Computed values

* LaCr4Al8 in No. 12, cadmium substitutional on aluminum (Cd_Al) (14-fold site), substituted fraction x = 1/16: GGA-PBEsol substitution energy 1.05 eV
* AgBiF5 in C2/c, Hg substituting for Ag, 1 in 4: r²SCAN substitution energy -0.69 eV
* Mg2ScTaO6 in No. 146, titanium substitutional on scandium (Ti_Sc), substituted fraction x = 1/4: AM05 (remark: doubtful: it includes the strain energy of another functional's geometry) substitution energy 2.26 eV
* CsK2ScP2O8 in No. 164, sodium substitutional on potassium (Na_K), substituted fraction x = 1/4: r²SCAN substitution energy 0.52 eV
* Ag3BiSe4 in Pmn21, Cl substituting for Se (site 1 of 3), 1 in 16: OFR2 (remark: doubtful: it includes the strain energy of another functional's geometry) substitution energy -1.27 eV
* WMoO4 in No. 12, antimony substitutional on molybdenum (Sb_Mo), substituted fraction x = 1/6: GGA-PBEsol substitution energy 3.92 eV
* Rh2Al5 in P63/mmc, Ag substituting for Rh (9-fold site), 1 in 8: HSE substitution energy 4.21 eV
* Ta5Mo3 in Pmm2, Nb substituting for Mo (next to 2 Mo and 6 Ta), 1 in 12: GGA-PBEsol substitution energy 0.37 eV